First-principles data

Task: estimate the r²SCAN result for a (100)-oriented Pr3Mn4Sn4 surface [#71] (Pr3Mn4Sn4-terminated, with Pr3Mn4Sn4 beneath).
Answer: WF 3.88 eV

Q: What does HSE give for a randomly substituted solid solution of AgAlSSe [#122]?
A: The calculated VBM–CBM gap is 2.60 eV.

Q: What does r²SCAN give for a (11-1)-oriented Na2CuF4 surface [#14] (NaF-terminated, with F, F, NaF and 2 Cu beneath)?
A: The surface energy γ is 0.38 J m-2.

Task: estimate the r²SCAN result for the (10-10) surface of UPdGa [P-62m] (ending in half a plane of Ga over Pd).
Answer: WF 3.95 eV

Q: What does r2SCAN with HSE06 band edges give for an interstitial H atom in LaZnPO [#129] (defect formation energy minimized over growth conditions)?
A: The ΔEf(q = +1) with the Fermi energy at the VBM is 0.65 eV and the ΔEf(q = -1) with the Fermi energy at the VBM is 3.23 eV.

Task: estimate the r²SCAN result for Ni and Sn on each other's sites in Ni2ZrSn [Fm-3m] (charge: 0).
Answer: site-exchange energy for two neighboring atoms 2.69 eV

Task: estimate the HSE result for a (001)-oriented Cu2SiSe3 surface [#9] (terminated by half a layer of Se, with 2 Cu beneath, from the bulk band edges).
Answer: ionization energy 6.25 eV

Q: What does r²SCAN give for a (100)-oriented HfP2O7 surface [#205] (O-terminated, with P beneath)?
A: The Δz of surface O (positive away from the slab center) is -0.24 Å.